[DFT-HSE06] monoclinic ZrO2 [P21/c], Fe migration by the interstitial mechanism, path: the lowest for long-range travel along one line, charge +3 (remark: a change of spin could lower the barrier; a rival form or path lies close; the supercell may bias an open shell's anisotropy; not checked against measurements): strain derivative of the migration barrier for biaxial strain in the (001) plane (tensile positive) = 63 meV/%, slope of the hopping barrier versus tensile strain for uniaxial loading along [100] = 52 meV/%